Computed values

low-density amorphous InGaZnO<sub>4</sub> (5.24 g/cm³), Zn atom (bonded to 4 O; 3.72 Å from the defect) at an O vacancy (charge 0; the missing O was bonded to 1 Ga and 2 Zn; nearest metals Ga at 1.6 Å, Zn at 1.7 Å, Zn at 2.1 Å, Zn at 2.9 Å and Ga at 3.0 Å)
functional: r²SCAN
remark: not checked against measurements; a learned potential made the glass; includes a lasting rearrangement of the glass; with the core hole its sign may differ
initial-state contribution to the Zn 1s binding energy shift from the average over Zn atoms in the defect-free film: 0.26 eV
Zn 1s binding energy shift in the initial-state approximation, relative to the same atom without the defect: 0.13 eV